rev-vdW-DF2 gives CH3Cl on β-Mo2N(001) with both Mo and N atoms in the terminating layer (remark: this method missed its lab check) an Ead (negative = bound) of -0.76 eV and a ΔE_form with CH4, HCl and H2 gases as the energy reference of 0.09 eV.
transition-state theory on rev-vdW-DF2//r2SCAN+rVV10 predicts that the reaction RuO4 → RuO3* + O* at a full inhibitor layer of N,N-dimethylaniline (bound by PhNMe2 → C8H10N* + ½ H2; 2.2 per nm²), less one molecule per cell, on clean TiN (100) facet (1.78 nm² supercell, gas pressure 10 Pa) (remark: not checked against measurements; from a constrained structure, not a true saddle; its electronic state is in doubt; other bonds change too; with estimated vibrations) has a log10 of the reverse rate constant in s⁻¹ at 250 °C of 7.1.